Calculated properties

Calculations on the initial uptake of bis(ethylcyclopentadienyl)ruthenium after the inhibitor benzotriazole (100 Pa; a full layer wherever it stays) on bare Cu(111) vs. methylated a-SiO2 as a SiOCH model (2.8 nm⁻² Si-CH3, 1.4 nm⁻² OH) (precursor pressure of 10 Pa) with transition-state theory on optB88-vdW//r²SCAN+rVV10 (no better than guessing on published processes) (remark: r2SCAN+rVV10 missed its lab check on sticking probabilities; first steps on ideal surfaces, not a film's selectivity; one patch of a glass that a learned potential made; the slab may have a lower form; this approach missed its lab check on selectivity; uptake on Cu(111) is rough; uptake on SiOCH may be too high) yield a log10 of the uptake rate on Cu(111) over that on SiOCH (250 °C) of -21.3 and a log10 of the uptake rate on Cu(111) over that on SiOCH (350 °C) of -18.6.